Calculated properties

the monoclinic Ca$_2$Nb$_2$O$_7$ (10$\bar{1}$) surface (O termination above O and Ca) was studied in r2SCAN, where its surface formation energy equals 1.18 J/m^2.

the HfNb$_2$C$_2$ (011) surface (Immm) (Nb termination above C) was studied in r2SCAN, where its surface formation energy equals 2.61 J/m^2.

The (001) surface of Ca2AuN (Cmcm) (ending in Ca2AuN over Ca2AuN) was studied in r2SCAN, where its surface formation energy equals 0.67 J/m^2.

Within r2SCAN, the Ca$_4$YS$_5$ (001) surface (I4/mmm) (CaS termination above CaS and YS) is found to have a surface formation energy of 0.51 J/m^2.

Within r2SCAN, the (0001) surface of ZrTiN2 (R-3m) (ending in half a plane of Ti over N) is found to have a surface formation energy of 3.00 J/m^2.

Within r2SCAN, the Ba$_2$SmNbO$_6$ (111) surface (Fm$\bar{3}$m) (a half layer of Sm termination above Ba) is found to have a surface formation energy of 1.41 J/m^2.

Within r2SCAN, the C15 TaV$_2$ (100) surface (a half layer of V termination above Ta) is found to have a surface formation energy of 2.95 J/m^2.

the ErNiB$_4$ (010) surface (Pbam) (2 B termination above Er) was studied in r2SCAN, where its surface formation energy equals 2.88 J/m^2.

Within r2SCAN, the B2 SmZn (110) surface (SmZn termination above SmZn) is found to have a surface formation energy of 1.01 J/m^2.

Within r2SCAN, the hexagonal perovskite Ba$_3$MgRu$_2$O$_9$ (10$\bar{1}$0) surface (Ba$_2$O$_2$ (out of Ba$_2$Ru$_2$O$_2$) termination above 2 O, 2 Ru (out of Ba$_2$Ru$_2$O$_2$) and 4 O) is found to have a surface formation energy of 1.22 J/m^2.

Within r2SCAN, the BaNdInO$_4$ (10$\bar{1}$) surface (P2$_1$/c) (O termination above O and BaInO) is found to have a surface formation energy of 1.23 J/m^2.

The (100) surface of AgAlO2 (Pna21) (ending in O over AgAl) was studied in r2SCAN, where its surface formation energy equals 1.29 J/m^2.

Within r2SCAN+rVV10, the SrGaAlTe$_4$ (210) surface (P4/nbm) (Te termination above Te, Te, SrGaAl and Te) is found to have a surface formation energy of 0.50 J/m^2.

the GdTl (101) surface (P4/mmm) (GdTl termination above GdTl) was studied in r2SCAN, where its surface formation energy equals 0.86 J/m^2.

Within r2SCAN, the HfMnGe (10$\bar{1}$0) surface (P$\bar{6}$2m) (Hf termination above Ge) is found to have a surface formation energy of 2.29 J/m^2.

The (11-23) surface of Ba2Ti7O16 (R-3) (ending in 2 O over 3 O) was studied in r2SCAN, where its surface formation energy equals 0.42 J/m^2.

The (010) surface of CuMo3S4 (P-1) (ending in Cu over S) was studied in r2SCAN, where its surface formation energy equals 0.44 J/m^2.

Within r2SCAN+rVV10, the (100) surface of rock-salt ScSb (Fm-3m) (ending in ScSb over ScSb) is found to have a surface formation energy of 0.75 J/m^2.

the Ta$_3$SiN (100) surface (Cmcm) (Ta$_3$SiN termination above Ta$_3$SiN) was studied in r2SCAN, where its surface formation energy equals 2.73 J/m^2.

Within r2SCAN, the RbSbO$_2$ (010) surface (C2/c) (Rb termination above Sb) is found to have a surface formation energy of 0.16 J/m^2.

Within r2SCAN, the YCoGe (001) surface (Pnma) (Y termination above Ge) is found to have a surface formation energy of 1.64 J/m^2.

Within r2SCAN+rVV10, the (10-1) surface of In3BiTe (P21/m) (ending in In over In and Bi) is found to have a surface formation energy of 0.34 J/m^2.

the Pb$_3$Bi$_2$S$_6$ (010) surface (C2/m) (Pb$_3$Bi$_2$S$_6$ termination above Pb$_3$Bi$_2$S$_6$) was studied in r2SCAN+rVV10, where its surface formation energy equals 0.58 J/m^2.

the ordered Sn$_{0.75}$Ge$_{0.25}$Te (001) surface (P4/mmm) (a half layer of SnTe termination above SnTe and GeTe) was studied in r2SCAN+rVV10, where its surface formation energy equals 0.41 J/m^2.